With r2SCAN+rVV10, we obtain for CuCF$_6$ (P2$_1$) a largest atomic moment of 0.74 μB, a magnetisation of 0.00 T and a lead of parallel spins over the best other order of -7 meV per magnetic atom.
With r2SCAN+U, we obtain for Mn$_2$WO$_4$ (P2$_1$/c) a largest atomic moment of 4.14 μB, a magnetisation of 0.00 T and a lead of parallel spins over the best other order of -58.7 meV per magnetic atom.
With r2SCAN+rVV10, we obtain for HfCr$_4$ (P4/nmm) a largest atomic moment of 2.53 μB, a magnetisation of 0.00 T and a size of the spin polarisation at Fermi level of 0.00 %.
Calculations on MnMoO$_4$ (Pnma) with HSE06 yield a largest atomic moment of 4.18 μB, a magnetisation of 0.00 T and a lead of parallel spins over the best other order of -11 meV per magnetic atom.
Calculations on V2SiO6 (P21/c) with r2SCAN+U yield a largest atomic moment of 0.76 μB, a magnetisation of 0.12 T and a lead of parallel spins over the best other order of -6.5 meV per magnetic atom.
With PBEsol, we obtain for Co8Ge (I4/mmm) a largest atomic moment of 1.46 μB, a magnetisation of 1.36 T, a size of the spin polarisation at Fermi level of 57 % and a lead of parallel spins over the best other order of 87 meV per magnetic atom.
Calculations on AlTi$_3$O$_6$ (Pna2$_1$) with r2SCAN yield a largest atomic moment of 0.62 μB, a magnetisation of 0.00 T and a lead of parallel spins over the best other order of -39 meV per magnetic atom.
Calculations on CsKCoH$_3$ (C2/m) with r2SCAN yield a largest atomic moment of 1.55 μB, a magnetisation of 0.00 T and a lead of parallel spins over the best other order of -2 meV per magnetic atom.
With PBEsol, we obtain for V4Mo7ReN16 (Pmm2) a largest atomic moment of 0.52 μB, a magnetisation of 0.00 T, a size of the spin polarisation at Fermi level of 0.00 % and a lead of parallel spins over the best other order of -19 meV per magnetic atom.
When Fe3B (tetragonal, I-4) is measured, the saturation magnetisation is 1.62 T (298 K). Calculations on orthorhombic Fe3B (Pnma) with r2SCAN yield a largest atomic moment of 2.67 μB, a magnetisation of 2.10 T, a size of the spin polarisation at Fermi level of 22 % and a lead of parallel spins over the best other order of 220 meV per magnetic atom.
With r2SCAN+rVV10, we obtain for CuNiCoSnS4 (P21) a largest atomic moment of 2.16 μB, a magnetisation of 0.00 T and a lead of parallel spins over the best other order of -16 meV per magnetic atom.
When FeCo (Pm-3m) is measured, the ordered moment is 2.8 μB (for Fe, ordered alloy, approximate, neutron diffraction and magnetization). When FeCo (phase not stated) is measured, the saturation magnetisation is 2.45 T (293 K, Permendur, nominal 50% Co 50% Fe). Calculations on FeCo (R-3m) with r2SCAN yield a largest atomic moment of 2.99 μB, a magnetisation of 2.38 T, a size of the spin polarisation at Fermi level of 57 % and a lead of parallel spins over the best other order of 225 meV per magnetic atom.
Calculations on BaAcTiS$_4$ (P4/nmm) with HSE06 yield a largest atomic moment of 0.76 μB, a magnetisation of 0.00 T and a lead of parallel spins over the best other order of -31 meV per magnetic atom.
With r2SCAN, we obtain for La3O4 (P-3m1) (remark: the magnetic order is undecided) a largest atomic moment of 0.06 μB, a magnetisation of 0.09 T and a size of the spin polarisation at Fermi level of 85 %.
Calculations on Pt$_2$CrTiO$_6$ (P$\bar{1}$) with r2SCAN+U (remark: the magnetic order is undecided) yield a largest atomic moment of 2.38 μB, a magnetisation of 0.00 T, a size of the spin polarisation at Fermi level of 1 % and a lead of parallel spins over the best other order of -25 meV per magnetic atom.
Calculations on AgMn$_2$AlTe$_4$ (I$\bar{4}$2m) with r2SCAN+rVV10 yield a largest atomic moment of 4.32 μB, a magnetisation of 0.00 T and a lead of parallel spins over the best other order of -68 meV per magnetic atom.
Calculations on MgPdF$_5$ (Cm) with r2SCAN yield a largest atomic moment of 0.44 μB and a magnetisation of 0.00 T.
Calculations on Ni$_2$HfO$_4$ (P2$_1$/c) with r2SCAN+U yield a largest atomic moment of 1.67 μB, a magnetisation of 0.00 T and a lead of parallel spins over the best other order of -81 meV per magnetic atom.
Calculations on Ba$_2$La$_2$NiAs$_4$ (P2$_1$/c) with r2SCAN (remark: the magnetic order is undecided) yield a largest atomic moment of 0.18 μB, a magnetisation of 0.01 T, a size of the spin polarisation at Fermi level of 36 % and a lead of parallel spins over the best other order of 0.0 meV per magnetic atom.
Calculations on LaMnHfO5 (Pc) with r2SCAN+U yield a largest atomic moment of 3.35 μB, a magnetisation of 0.00 T and a lead of parallel spins over the best other order of -4 meV per magnetic atom.
Calculations on HfCrAs (Pnma) with PBEsol yield a largest atomic moment of 1.52 μB, a magnetisation of 0.00 T, a size of the spin polarisation at Fermi level of 0.00 % and a lead of parallel spins over the best other order of -47 meV per magnetic atom.
Calculations on Al2Ti3O5 (P-1) with r2SCAN+U (remark: the magnetic order is undecided) yield a largest atomic moment of 1.12 μB, a magnetisation of 0.13 T and a size of the spin polarisation at Fermi level of 9 %.
In the lab, MnF3 (monoclinic, C2/c) shows an ordered moment of 4 μB (for Mn, neutron diffraction). Calculations on MnF3 (Pm-3m) with r2SCAN yield a largest atomic moment of 3.37 μB, a magnetisation of 0.83 T, a size of the spin polarisation at Fermi level of 100 % and a lead of parallel spins over the best other order of 61 meV per magnetic atom.
Calculations on Cu$_2$NiO$_3$ (C2/c) with r2SCAN+U yield a largest atomic moment of 1.63 μB and a magnetisation of 0.00 T.